Computed values

Calculations on Mo$_3$Fe [#223] with r2SCAN yield an atomic volume of 14.7 Å³ per atom. With r2SCAN, we obtain for HfTi$_3$O$_8$ [#71] (+1.6% uniaxial strain along [100]) (remark: doubtful) an electron effective mass of 1.11 m_0. Calculations on CuSiNS [#160] with PET-MAD-S 1.6 (machine-learned potential) (remark: without LO-TO splitting) yield a top zone-centre optical mode of 1324 1/cm. Calculations on cadmium cyanamide [#166] (+2.4% shear strain between [11-20] and [0001]) with PBEsol yield a strain energy of 0.279 meV per atom and a shearing stress (τ) of 0.289 GPa. Calculations on UGa [#187] with PBEsol+SOC yield a calculated band gap of 0.00 eV. Calculations on TaV2Si6 [C222] (+3% biaxial strain in the (001) plane) with r2SCAN yield a length of lattice vector a of 4.795 angstrom, a unit-cell parameter b of 8.227 angstrom, a unit-cell parameter c of 6.341 angstrom, a volumetric mass density of 5.993 g/cm3, an average nearest-neighbor distance of 2.495 angstrom and a shortest Ta–neighbor distance in the first coordination shell of 2.597 angstrom. With PBEsol, we obtain for sinoite (disilicon dinitride oxide) (+3.6% shear strain between [100] and [010]) a calculated minimum direct band gap of 4.908 eV. Calculations on bismuth telluride [#164] (-2% biaxial strain in the (0001) plane) with HSE06+D3 yield an out-of-plane strain normal to (0001) of 1.312 %. Calculations on AuGaS$_2$ [#84] with HSE06 (remark: doubtful: two programs disagree under PBEsol) yield an average nearest-neighbor distance of 2.303 angstrom, a length of lattice vector a of 6.422 angstrom, a unit-cell parameter c of 6.128 angstrom and an average of the 4 shortest interatomic distances from the Ga site of 2.310 angstrom. Calculations on Sn$_4$Se$_3$SC$_4$N$_4$F$_4$ [#6] (+1.5% biaxial strain in the (001) plane, other dimensions held) with HSE06 yield a calculated minimum direct band gap of 3.662 eV. Calculations on Mg$_5$Se$_4$Te [#160] with PET-MAD-S 1.6 (machine-learned potential) yield a formation energy from the elements of -1.38 eV/atom. Calculations on In2Al10AsP7Sb4 [Cm] (on the lattice of Ga2Al10AsP7Sb4) with HSE06 yield a calculated band gap of 0.76 eV. Calculations on t-hafnium oxide (+1.6% uniaxial strain along [110]) with HSE06+BSE yield a real part of the complex refractive index at 589 nm with excitonic effects of 2.299. When unstrained HfO2 (phase not stated) is measured, the refractive index is 1.95 (infrared). Calculations on Mg$_4$Au$_3$Pb [#166] with PBEsol yield a density of states within about 0.2 eV of the Fermi energy of 0.324 states/eV per atom, a Voigt–Reuss–Hill shear modulus of 21.78 GPa, a VRH Young's modulus of 59.35 GPa, an elastic constant C$_{11}$ of 121.8 GPa, an elastic constant C$_{12}$ of 59.40 GPa and an elastic constant C$_{13}$ of 52.16 GPa. With MACE-MPA-0 (machine-learned potential), we obtain for Ga$_4$Al$_3$NP$_6$ [#160] an atomic volume of 19.3 Å³ per atom. Calculations on PbZrO3 [Pbam] (+3% biaxial strain in the (001) plane, other dimensions held) with GW (G₀W₀@r2SCAN) yield a calculated band gap of 3.48 eV.